Computed values

We ran r2SCAN+rVV10 on the band of the Mo-Cl stretch of Cl bonded to Mo (one mode per cell) at the reacting site after the step O-MoCl4* + H2O → O-MoCl3(OH)* + HCl (earlier: MoCl5 binds at O-H and loses Cl as HCl) on α-cristobalite SiO₂(101) surface with 4.9 single silanol groups per nm² (1.6 nm² surface cell) (remark: not checked against measurements; the product may have lower forms; less sure, as it couples to atoms that were held) and found that its out-of-plane IR intensity per cell is 44 km/mol.
We ran rev-vdW-DF2 on the band of the antisymmetric deformation of CH3 bonded to Al and Ru (the higher in wavenumber of 2 such; one mode per cell) at the reacting site after the step AlMe3 → AlMe2* + Me* on Ru(0001)-(2×2)-O (hcp hollow, 1/4 ML) (1.0 nm² surface cell) (remark: not checked against measurements; the product may have lower forms) and found that its out-of-plane IR intensity per cell is 0.3 km/mol.